Calculated properties

Hg1 O8 S1 Se1 Zn1 (Pm, monoclinic) | HSE06 hybrid DFT (remark: doubtful: it includes the strain energy of another functional's geometry) | excess enthalpy over a mechanical mixture of Pm HgZnSe2O8 and Pm HgZnS2O8: -6.793 meV per atom